## amorphous Al2O3 with 7.2 OH/nm², reaction O-H* + MoOCl4 → O-MoOCl3* + HCl at a full inhibitor layer of (dimethylamino)trimethylsilane (bound by SiMe3(NMe2) + H* → SiC3H9* + C2H7N; 2.7 per nm²), less one molecule per cell,, 1.11 nm² supercell, gas pressure 10 Pa
transition-state theory on optB88-vdW//r2SCAN+rVV10 results
remark: not checked against measurements; one patch of a glass that a learned potential made; the slab has a lower form; with estimated vibrations
Arrhenius activation energy referenced to the adsorbed state at 400 °C: 0.05 eV
common logarithm of the forward reaction rate coefficient (per second, from the adsorbed state) at 400 °C: 11.8
log10(k_rev/s⁻¹) at 400 °C: 6.8
lg(k_des/s⁻¹) for gaseous product desorption, T = 400 °C: 13.1
log10 γ (γ = reaction probability per collision) at 400 °C: 0.0

## Cu(111) (clean surface), reaction Hf(NMe2)4 → C8H23HfN4* + H* (by C-H scission; Hf(NMe2)4 = tetrakis(dimethylamido)hafnium) at a full inhibitor layer of trichloro(propyl)silane (bound by Si(nPr)Cl3 → SiC3H7Cl2* + Cl*; 2.0 per nm²), less one molecule per cell,, 1.48 nm² supercell, gas pressure 10 Pa
transition-state theory on optB88-vdW//r2SCAN+rVV10 results
remark: not checked against measurements; the inhibitors move aside, over an unknown barrier; with estimated vibrations
Arrhenius activation energy referenced to the adsorbed state at 250 °C: 0.74 eV
common logarithm of the forward reaction rate coefficient (per second, from the adsorbed state) at 250 °C: 2.8
log10(k_rev/s⁻¹) at 250 °C: 6.9
log10 γ (γ = reaction probability per collision) at 250 °C: -2.6

## amorphous SiO2 with 4.1 OH/nm², reaction C11H19O2* + H2 → Hthd + H* at a full inhibitor layer of 2,2,6,6-tetramethyl-3,5-heptanedione (enol) (bound by Hthd + OH* → C11H19O2* + H2O; 1.4 per nm²), 1.45 nm² supercell, gas pressure 10 Pa
transition-state theory on optB88-vdW//r2SCAN+rVV10 results
remark: r2SCAN+rVV10 missed its lab check on layers' densities and losses; one patch of a glass that a learned potential made; the reference surface relaxed to a lower form; the slab has a lower form
Arrhenius activation energy referenced to the adsorbed state at 250 °C: 1.97 eV
common logarithm of the forward reaction rate coefficient (per second, from the adsorbed state) at 250 °C: -8.0
log10(k_rev/s⁻¹) at 250 °C: 0.4
Arrhenius activation energy for product desorption into the gas phase at 250 °C: 1.09 eV
lg(k_des/s⁻¹) for gaseous product desorption, T = 250 °C: 7.4
log10 γ (γ = reaction probability per collision) at 250 °C: -21.5

## Ru(0001) (clean surface), reaction Hf(NMe2)4 → C8H23HfN4* + H* (by C-H scission; Hf(NMe2)4 = tetrakis(dimethylamido)hafnium) at a full inhibitor layer of iodoethane (bound by EtI → C2H4* + I* + ½ H2; 2.5 per nm²), less one molecule per cell,, 1.57 nm² supercell, gas pressure 10 Pa
transition-state theory on rev-vdW-DF2//r2SCAN+rVV10 results
remark: not checked against measurements; the inhibitors move aside, over an unknown barrier; with estimated vibrations
Arrhenius activation energy referenced to the adsorbed state at 250 °C: 0.25 eV
common logarithm of the forward reaction rate coefficient (per second, from the adsorbed state) at 250 °C: 10.7
log10 γ (γ = reaction probability per collision) at 250 °C: -5.4